Computed values

| Compound | System | Method | Remark | Minimum resonant phonon-scattering frequency, sharp or broad, from the phase shifts δ(ω) [THz] |
|---|---|---|---|---|
| diamond (C) | F_C, net charge +1 e | HSE06 (partly with r2SCAN force constants) + T-matrix | not checked against measurements; from a small supercell, whose images affect the defect strongly | 8.5 |